Computed values

We ran optB88-vdW on rev-vdW-DF2 geometries on an ordered monolayer of the phosphonic acid C6H7O3P (R-PO(OH)2 → RPO3* + H2, R = phenyl) on bare Co(0001) (4.76 molecules per nm², 2 per cell) (remark: not checked against measurements; noisy by about 0.05 eV) and found that its bare-substrate work function is 5.23 eV.

When an ordered monolayer of the carboxylic acid C13H26O2 (R-COOH → RCOO* + ½ H2, R = dodecyl) on bare Ag(111) (3.97 molecules per nm², 2 per cell) is calculated with optB88-vdW on rev-vdW-DF2 geometries (remark: not checked against measurements; noisy by about 0.05 eV), the bare-substrate work function is 4.81 eV.

We ran optB88-vdW on rev-vdW-DF2 geometries on an ordered monolayer of the sulfonic acid C8H18O3S (R-SO3H → RSO3* + ½ H2, R = octyl) on bare Mo(110) (3.58 molecules per nm², 1 per cell) (remark: not checked against measurements; noisy by about 0.05 eV) and found that its bare-substrate work function is 4.85 eV.

We ran optB88-vdW on rev-vdW-DF2 geometries on an ordered monolayer of the phosphonic acid C18H39O3P (R-PO(OH)2 → RPO3* + H2, R = octadecyl) on bare Cu(100) substrate (3.94 molecules/nm², 1 per cell) (remark: not checked against measurements; noisy by about 0.05 eV) and found that its bare-substrate work function is 4.82 eV.

We ran optB88-vdW on rev-vdW-DF2 geometries on an ordered monolayer of the carboxylic acid C7H6O2 (R-COOH → RCOO* + ½ H2, R = phenyl) on uncoated TiN(100) substrate (3.74 molecules/nm², 1 per cell) (remark: not checked against measurements; noisy by about 0.05 eV) and found that its bare-substrate work function is 3.20 eV.

When an ordered monolayer of the phosphonic acid C18H39O3P (R-PO(OH)2 → RPO3* + H2, R = octadecyl) on bare W(110) substrate (4.04 molecules/nm², 2 per cell) is calculated with optB88-vdW on rev-vdW-DF2 geometries (remark: not checked against measurements; noisy by about 0.05 eV), the bare-substrate work function is 5.08 eV.

We ran rev-vdW-DF2 on an ordered monolayer of the thiol C2H6S (R-SH → RS* + ½ H2, R = ethyl) on bare Au(111) substrate (3.92 molecules/nm², 2 per cell) (remark: not checked against measurements; without the herringbone reconstruction) and found that its bare-substrate work function is 5.49 eV.

When an ordered monolayer of the thiol C6H6S (R-SH → RS* + ½ H2, R = phenyl) on bare Ta(110) substrate (5.21 molecules/nm², 2 per cell) is calculated with optB88-vdW on rev-vdW-DF2 geometries (remark: not checked against measurements; noisy by about 0.05 eV), the bare-substrate work function is 4.99 eV.

When an ordered monolayer of the phosphonic acid C8H19O3P (R-PO(OH)2 → RPO3* + H2, R = octyl) on bare Ru(0001) (4.54 molecules per nm², 2 per cell) is calculated with optB88-vdW on rev-vdW-DF2 geometries (remark: not checked against measurements; noisy by about 0.05 eV), the bare-substrate work function is 5.32 eV.

We ran optB88-vdW on rev-vdW-DF2 geometries on an ordered monolayer of the thiol C4H10S (R-SH → RS* + ½ H2, R = butyl) on bare Pt(111) substrate (3.75 molecules/nm², 1 per cell) (remark: not checked against measurements; noisy by about 0.05 eV) and found that its bare-substrate work function is 5.98 eV.

We ran r²SCAN+rVV10 on rev-vdW-DF2 geometries on an ordered monolayer of the thiol C8H18S (R-SH → RS* + ½ H2, R = octyl) on bare Ir(111) substrate (5.24 molecules/nm², 1 per cell) (remark: not checked against measurements) and found that its bare-substrate work function is 5.64 eV.